Simulation summary

- YNbN2 [Pnma]: r2SCAN meta-GGA formation energy -1.61 eV per atom
- K2NaBiF6 [P2_1/c]: r2SCAN+SOC valence spin splitting 0.00 meV, valence spin splitting coefficient α 0.00 eV Å, conduction spin splitting 0.00 meV, conduction spin splitting coefficient α 0.00 eV Å
- La8Ge5S [I-4]: r2SCAN meta-GGA shear modulus 25.8 GPa, Young's modulus 66.7 GPa, Poisson ratio 0.29, density 6.21 g/cm³, hydrostatic bulk modulus 53.2 GPa, universal anisotropy index 0.16
- RbBiNb2O7 [Pmc2_1]: r2SCAN shifted to the HSE06 gap refractive index at 589 nm (along a) 2.16, refractive index at 589 nm (along b) 2.17, refractive index at 589 nm (along c) 2.14
- La3Pd7As4 [C2/m]: r2SCAN meta-GGA nearest neighbours (Pd–As) 2.52 Å, nearest neighbours (La–Pd) 2.85 Å, nearest neighbours (La–As) 3.10 Å
- Ti3NiO [Cmcm]: r2SCAN meta-GGA elastic constant (C11) 327 GPa, elastic constant (C12) 135 GPa, elastic constant (C13) 113 GPa, elastic constant (C22) 292 GPa, elastic constant (C23) 119 GPa, elastic constant (C33) 345 GPa
- AlBS3 [Cmc21]: r2SCAN+rVV10 electron effective mass 0.48 electron masses
- BaPtAgSn2 [P4/nmm]: r2SCAN meta-GGA unscreened plasma energy of free electrons 4.57 eV, least unscreened plasma energy over polarisations 3.85 eV, lowest plasmon 11.09 eV, plasmonic quality −ε1/ε2 at 633 nm 0.50, sunlight absorbed by an opaque piece 40 %, daylight through a 10 nm film 38 %